{"formula": "bare Co(0001) slab", "case": "surface Co atom (bonded to 9 Co, and to 2 F of the adsorbate; 0.2 Å above the adsorbate-free surface's top heavy atom) beside reacted NF3 (split into N (on Co) and 3 × F (on Co)), θ = 1.19 nm⁻²", "xc": "r2SCAN on r2SCAN+rVV10 geometries", "remark": "other products may be lower", "Q_Bader of Co (ground state) [e]": 0.50, "net Bader charge of the core-ionized cobalt atom, core-hole charge included [e]": 0.30, "on-site spin magnetic moment μs of Co (ground state, no core hole) [Bohr magnetons]": 2.12, "local spin moment of Co in the presence of the core hole [Bohr magnetons]": 0.68}
{"formula": "bare CoSi2(111), ending in a Si-Co-Si trilayer", "case": "surface Co atom (bonded to 7 Si, and to Si of the adsorbate; 0.4 Å below the adsorbate-free surface's top heavy atom) beside reacted SiHCl3 (split into Cl2Si (on Co and Si), H (on Si) and Cl (on Co and Si)), coverage 0.91 per nm²", "xc": "r2SCAN on r2SCAN+rVV10 geometries", "remark": "other products may be lower", "Q_Bader of Co (ground state) [e]": -1.15, "net Bader charge of the core-ionized cobalt atom, core-hole charge included [e]": -0.85}